Calculated properties

Task: estimate the HISS result for a Si vacancy with added H near the interface of SiO2 on 4H-SiC(11-20) (2.3 Å into the 4H-SiC from interface 1) (remark: one site in one model; the passivant doesn't stay bonded at the defect; the defect moves or rebonds away from this site; its rebonding leaves an atom further out short of a bond; its depth differs with its charge; the same calculation in HSE06 missed its lab check).
Answer: defect level (+2/+1) above EV of 4H-SiC 0.93 eV, defect level (+1/0) above EV of 4H-SiC 1.76 eV and defect level (0/-1) above EV of 4H-SiC 2.48 eV